First-principles data

r²SCAN+U predicts that Cr3 Fe2 Mg1 O8 (R3m) has a theoretical density of 4.71 g cm⁻³ and a ΔE vs. competing phases of 11 meV/atom.